Calculations on hexagonal C2 Cu1 Ge1 Hf4 (space group P-6m2) with HSE06 (remark: doubtful: it includes the strain energy of another functional's geometry) yield a formation enthalpy of -0.7 eV per atom. With r²SCAN, we obtain for monoclinic Li2 Se3 Zr1 (space group C2/m) a one-third of the trace of the high-frequency dielectric tensor of 7.712 and a direction-averaged n(0) of 2.777. Calculations on trigonal Mo1 S1 Te7 Zr3 (space group P3m1) with rVV10 (remark: without LO-TO splitting) yield a highest-frequency Γ mode without LO–TO splitting of 273 cm^-1. With PBEsol0, we obtain for orthorhombic Al1 Ga1 Sr1 Te4 (space group I222) a calculated Eg of 2.1 eV. Calculations on half-Heusler TiCoSb (space group F-43m) (-1% uniaxial strain along [110]) with r2SCAN-L yield a V/N of 17 Å³ per atom. With rMS-RPBEl, we obtain for rhombohedral Ge3 Si1 (space group R3m) (+2% biaxial (0001) strain at constant perpendicular cell length) an energy difference ΔE with respect to the unstrained lattice of 10.09 meV per atom and an average in-plane stress (tensile positive) of 3.566 GPa. Calculations on tetragonal C5 Ge1 Si4 (space group I-4) with LDA (remark: doubtful) yield an electron effective mass of 0.30 mₑ. Calculations on ZnMoO4 (space group P21/c) with HSE06 yield a calculated Eg of 5.8 eV. As measured, ZnMoO4 (wolframite, P2/c) has a band gap of 3.22 eV. Calculations on trigonal Cd6 S3 Se2 Te1 (space group P31m) with Stillinger-Weber (force field) yield a lowest zone-center optical phonon frequency (negative if imaginary) of 79.46 cm^-1. With GGA-PBEsol, we obtain for hexagonal C1 Nb1 Ru1 V1 (space group P-6m2) an elastic stiffness c33 of 485.3 GPa, an elastic stiffness c44 of 47.38 GPa, a Poisson's ratio (Voigt–Reuss–Hill average) of 0.361, a polycrystalline longitudinal sound velocity of 6.539 km s⁻¹, a shear sound speed (polycrystalline) of 3.045 km s⁻¹ and a Debye temperature derived from elastic moduli of 442.0 K. Calculations on cubic Bi1 Cu1 Sn1 (space group F-43m) (pressure: 1.5 GPa) with PET-OMAD-S (machine-learned potential) yield a lowest zone-center optical phonon frequency (negative if imaginary) of 92.28 cm^-1. With GGA-PBEsol, we obtain for tetragonal La4 S1 Se2 Sn1 (space group I4/mmm) a formation enthalpy of -1.8 eV per atom.